Computed values

- hydroxylated monoclinic HfO2 (001) facet with 7.6 μ-OH groups per nm², surface Hf atom (bonded to 6 O, and to Cl of the adsorbate; 1.1 Å below the adsorbate-free surface's top heavy atom) beside the adsorbed product of the step O-H* + AlMe2Cl → O-AlMeCl* + CH4, coverage 0.95 per nm²: HSE06 ΔSCF on r2SCAN+rVV10 geometries (remark: its lab check passed, but had no case like this; the product may have lower forms; less sure for a transition metal in a compound) XPS chemical shift of Hf 4f7/2 from the substrate component 0.03 eV